Simulation summary

β-Ga2O3 in C2/m, phosphorus interstitial (P_{i}), charge state +5, free-carrier scattering neglected, defect concentration 1 × 10²⁰ cm⁻³ | r²SCAN + T-matrix and Boltzmann transport (remark: this method missed its lab check on dopants that give free carriers; the defect's scattering is probably a little low; rough, as a distortion around the defect is nearly unstable) | mean phonon-defect scattering rate from the force-constant change alone (1.5 THz) 100 ns⁻¹ | mean phonon-defect scattering rate from the force-constant change alone (2 THz) 170 ns⁻¹ | mean phonon-defect scattering rate from the force-constant change alone (3 THz) 370 ns⁻¹ | mean phonon-defect scattering rate from the force-constant change alone (4 THz) 260 ns⁻¹ | mean phonon-defect scattering rate from the force-constant change alone (6 THz) 250 ns⁻¹
alpha-Al2O3, phosphorus interstitial (P_{i}), charge state -1, free-carrier scattering neglected, defect concentration 1 × 10²⁰ cm⁻³ | r²SCAN + T-matrix and Boltzmann transport (remark: this method missed its lab check on dopants that give free carriers; the defect's scattering is probably a little low) | mean phonon-defect scattering rate from the force-constant change alone (2 THz) 3.9 ns⁻¹ | mean phonon-defect scattering rate from the force-constant change alone (3 THz) 28 ns⁻¹ | mean phonon-defect scattering rate from the force-constant change alone (4 THz) 210 ns⁻¹ | mean phonon-defect scattering rate from the force-constant change alone (6 THz) 310 ns⁻¹ | mean phonon-defect scattering rate from the force-constant change alone (8 THz) 250 ns⁻¹ | mean phonon-defect scattering rate from the force-constant change alone (12 THz) 270 ns⁻¹
rutile GeO2 in P42/mnm, magnesium interstitial (Mg_{i}), charge state +2, free-carrier scattering neglected, defect concentration 1 × 10²⁰ cm⁻³ | r²SCAN + T-matrix and Boltzmann transport (remark: this method missed its lab check on dopants that give free carriers; the defect's scattering is probably a little low) | mean phonon-defect scattering rate from the force-constant change alone (1.5 THz) 3.5 ns⁻¹ | mean phonon-defect scattering rate from the force-constant change alone (2 THz) 12 ns⁻¹ | mean phonon-defect scattering rate from the force-constant change alone (3 THz) 82 ns⁻¹ | mean phonon-defect scattering rate from the force-constant change alone (4 THz) 220 ns⁻¹ | mean phonon-defect scattering rate from the force-constant change alone (6 THz) 140 ns⁻¹ | mean phonon-defect scattering rate from the force-constant change alone (8 THz) 130 ns⁻¹
zinc-blende BP in F-43m, interstitial Al, charge +2, 1 unpaired electron, no free-carrier scattering, 1e20 defects/cm³ | PBEsol (partly with r²SCAN force constants) + T-matrix and Boltzmann transport (remark: the same calculation in r2SCAN missed its lab check on dopants that give free carriers; leaves out scattering by the defect's spin or reorientation; from a small supercell, whose images affect the defect strongly; sensitive to a small gap between the defect's levels) | mean phonon-defect scattering rate from the force-constant change alone (1.5 THz) 0.030 ns⁻¹ | mean phonon-defect scattering rate from the force-constant change alone (2 THz) 0.10 ns⁻¹ | mean phonon-defect scattering rate from the force-constant change alone (3 THz) 0.60 ns⁻¹ | mean phonon-defect scattering rate from the force-constant change alone (4 THz) 2.4 ns⁻¹ | mean phonon-defect scattering rate from the force-constant change alone (6 THz) 25 ns⁻¹ | mean phonon-defect scattering rate from the force-constant change alone (8 THz) 87 ns⁻¹
GaN, iron interstitial (Fe_{i}), 1 × 10^20 defects per cm^3, each with charge +3 and 5 unpaired electrons, no phonon scattering by free carriers | r²SCAN + T-matrix and Boltzmann transport (remark: this method missed its lab check on dopants that give free carriers; the defect's scattering is probably a little low; leaves out scattering by the defect's spin or reorientation) | mean phonon-defect scattering rate from the force-constant change alone (1 THz) 0.060 ns⁻¹ | mean phonon-defect scattering rate from the force-constant change alone (1.5 THz) 0.38 ns⁻¹ | mean phonon-defect scattering rate from the force-constant change alone (2 THz) 1.6 ns⁻¹ | mean phonon-defect scattering rate from the force-constant change alone (3 THz) 32 ns⁻¹ | mean phonon-defect scattering rate from the force-constant change alone (4 THz) 110 ns⁻¹ | mean phonon-defect scattering rate from the force-constant change alone (6 THz) 140 ns⁻¹
4H-SiC, substitutional hydrogen on the carbon site (HC), 4H, C k site, -1 charge state, off-center H, free-carrier scattering neglected, defect concentration 1×10²⁰ cm⁻³ | HSE06 (partly with r²SCAN force constants) + T-matrix and Boltzmann transport (remark: the same calculation in r2SCAN missed its lab check on dopants that give free carriers; the defect's scattering is probably a little low; from a small supercell, whose images affect the defect strongly; rough, as an atom is too loosely held to be harmonic) | mean phonon-defect scattering rate from the force-constant change alone (2 THz) 430 ns⁻¹ | mean phonon-defect scattering rate from the force-constant change alone (3 THz) 57 ns⁻¹ | mean phonon-defect scattering rate from the force-constant change alone (4 THz) 54 ns⁻¹ | mean phonon-defect scattering rate from the force-constant change alone (6 THz) 180 ns⁻¹ | mean phonon-defect scattering rate from the force-constant change alone (8 THz) 120 ns⁻¹ | mean phonon-defect scattering rate from the force-constant change alone (12 THz) 130 ns⁻¹
zinc-blende GeSi in F-43m, substitutional sulfur on the germanium site (SGe), ordered host, 1×10²⁰ defects per cm³ in charge state 0 | PBEsol (partly with r²SCAN force constants) + T-matrix and Boltzmann transport (remark: the same calculation in r2SCAN missed its lab check; rough, as its electronic state depends on the k-points; the real, disordered material conducts heat much less well; the force constants are rough) | mean phonon-defect scattering rate from the force-constant change alone (0.5 THz) 0.42 ns⁻¹ | mean phonon-defect scattering rate from the force-constant change alone (1 THz) 11 ns⁻¹ | mean phonon-defect scattering rate from the force-constant change alone (1.5 THz) 170 ns⁻¹ | mean phonon-defect scattering rate from the force-constant change alone (2 THz) 210 ns⁻¹ | mean phonon-defect scattering rate from the force-constant change alone (3 THz) 79 ns⁻¹ | mean phonon-defect scattering rate from the force-constant change alone (4 THz) 89 ns⁻¹
GaInZnO4 in R3m, substitutional gold on the indium site (AuIn), ordered model, q = +2, n_def = 1×10²⁰ cm⁻³, without phonon-carrier scattering | HSE06 (partly with r²SCAN force constants) + T-matrix and Boltzmann transport (remark: the same calculation in r2SCAN missed its lab check on dopants that give free carriers; the defect's scattering is probably a little low; the change in the bonds probably reaches beyond the atoms calculated; the real, disordered material conducts heat much less well) | mean phonon-defect scattering rate from the force-constant change alone (0.5 THz) 0.030 ns⁻¹ | mean phonon-defect scattering rate from the force-constant change alone (1 THz) 0.46 ns⁻¹ | mean phonon-defect scattering rate from the force-constant change alone (1.5 THz) 2.6 ns⁻¹ | mean phonon-defect scattering rate from the force-constant change alone (2 THz) 11 ns⁻¹
ZnO, substitutional rhodium on the zinc site (RhZn), neutral charge state, spin moment 3 μB, defect density 1×10²⁰ cm⁻³ | r²SCAN + T-matrix and Boltzmann transport (remark: this method missed its lab check; leaves out scattering by the defect's spin or reorientation) | mean phonon-defect scattering rate from the force-constant change alone (1.5 THz) 6.3 ns⁻¹ | mean phonon-defect scattering rate from the force-constant change alone (2 THz) 93 ns⁻¹ | mean phonon-defect scattering rate from the force-constant change alone (3 THz) 37 ns⁻¹ | mean phonon-defect scattering rate from the force-constant change alone (4 THz) 36 ns⁻¹